Within r²SCAN + SOC, positive charge carriers (holes) in Li$_2$B$_2$Se$_5$ (space group C2/c, #15) is found to have a largest ratio of power factor to scattering time at room temperature with a thermopower of at least 100 μV/K in magnitude of 11 ×10¹⁰ W/(m K² s).
Within r²SCAN+rVV10, the silver iron gallium telluride AgFe$_2$GaTe$_4$ (space group I-42m, #121) (at 300 K) is found to have a κ$_L$ along a in a single 100 nm grain of 2.1 W/mK, a κ$_L$ along b in a single 100 nm grain of 2.1 W/mK and a lattice thermal conductivity κ$_L$ of an individual 100 nm crystallite along the c axis of 2.0 W/mK.
Within r²SCAN+U, Y3VO6 (space group R-3) (at 600 K) is found to have a median mean free path of heat-carrying phonons of 10 nm, a median velocity of the phonons responsible for heat conduction of 3.2 km s⁻¹ and a median τ of heat-carrying phonons of 2.9 ps.
Mg$_2$Si$_2$As$_3$P (space group C2, #5) was studied in r2SCAN meta-GGA, where its total (electronic + ionic) dielectric constant equals 10.7.
As measured, SnS (Pnma) has a static permittivity of 32 (orthorhombic, distorted NaCl). herzenbergite (tin(II) sulfide) was studied in r²SCAN and r²SCAN+rVV10, where its total (electronic + ionic) dielectric constant equals 27.6.
Within r2SCAN meta-GGA, LuPd2Sn (space group Fm-3m) is found to have a centre wavenumber of the strongest Raman band of 70 cm-1.
Within r2SCAN meta-GGA, Y2Cu2O5 (space group C2/m) (at 300 K) is found to have a κ$_L$ along a in a single 100 nm grain of 1.9 W/mK, a κ$_L$ along b in a single 100 nm grain of 3.0 W/mK and a lattice thermal conductivity κ$_L$ of an individual 100 nm crystallite along the c axis of 2.2 W/mK.
Within r²SCAN+U and PBEsol+U, the magnesium manganese zirconium sulfide MgMnZrS$_4$ (space group Imma, #74) is found to have an ε$_∞$ of 7.46, a vibrational part of the static dielectric constant of 16.2, a refraction index of 2.73, a birefringence δ of 0.352, a normal-incidence reflectance below the band gap of 0.215 and an electronic polarisability of 24.8 Å³ per formula unit.
BaSi$_2$As$_2$ (space group P4$_2$mc, #105) was studied in r2SCAN meta-GGA, where its Frohlich mass (hole) equals 0.25 m_e and its Fröhlich-model mass m* of conduction electrons equals 0.68 m_e.
Cu$_2$Ga$_2$Se$_3$S (space group C2, #5) (at 600 K) was studied in r2SCAN meta-GGA, where its κ$_L$ along a in a single 100 nm grain equals 1.8 W/mK, its κ$_L$ along b in a single 100 nm grain equals 1.8 W/mK and its lattice thermal conductivity κ$_L$ of an individual 100 nm crystallite along the c axis equals 1.7 W/mK.
Within r2SCAN meta-GGA, BaMn2As2 (space group I4/mmm) (at 300 K) is found to have a median mean free path of heat-carrying phonons of 17 nm, a median velocity of the phonons responsible for heat conduction of 1.8 km s⁻¹ and a median τ of heat-carrying phonons of 9.7 ps.
Within r²SCAN + SOC, positive charge carriers (holes) in BeGeN$_2$ (space group Pna2$_1$, #33) is found to have a Seebeck coefficient (1e+18 cm⁻³ doping, 300 K) of 562 μV/K, a Seebeck coefficient (1e+19 cm⁻³ doping, 300 K) of 368 μV/K, a Seebeck coefficient (1e+20 cm⁻³ doping, 300 K) of 199 μV/K and a Seebeck coefficient (1e+21 cm⁻³ doping, 300 K) of 81 μV/K.
Within HSE06 + SOC, n-type conduction in AlTa$_3$(PO$_4$)$_6$ (space group R3, #146) (remark: The electrons are so heavy that they may hop rather than move in bands, which the calculation assumes) is found to have a Seebeck coefficient (1e+18 cm⁻³ doping, 600 K) of -757 μV/K, a Seebeck coefficient (1e+19 cm⁻³ doping, 600 K) of -558 μV/K, a Seebeck coefficient (1e+20 cm⁻³ doping, 600 K) of -360 μV/K and a Seebeck coefficient (1e+21 cm⁻³ doping, 600 K) of -162 μV/K.
Within r²SCAN + SOC, n-type conduction in K$_3$MoO$_3$(PO$_4$) (space group C2/m, #12) (remark: The electrons are so heavy that they may hop rather than move in bands, which the calculation assumes) is found to have a Seebeck coefficient (1e+18 cm⁻³ doping, 900 K) of -778 μV/K, a Seebeck coefficient (1e+19 cm⁻³ doping, 900 K) of -580 μV/K, a Seebeck coefficient (1e+20 cm⁻³ doping, 900 K) of -381 μV/K and a Seebeck coefficient (1e+21 cm⁻³ doping, 900 K) of -179 μV/K.
Within HSE06 hybrid DFT, CuAlGeS$_4$ (space group I-4, #82) is found to have an ε$_∞$ of 5.82, a refraction index of 2.41, a birefringence δ of 0.048, a normal-incidence reflectance below the band gap of 0.171 and an electronic polarisability of 20.7 Å³ per formula unit.
intermetallic NiIr$_2$ (space group Immm, #71) was studied in r2SCAN meta-GGA, where its electron–phonon mass-enhancement parameter λ equals 0.37, its partial λ of the lowest three phonon branches relative to λ$_{tot}$ equals 41 %, its superconducting T$_c$ equals 0.17 K, its T$_c$ (anisotropic) equals 0.24 K, its McMillan T$_c$ equals 0.19 K and its Allen–Dynes T$_c$ equals 0.20 K.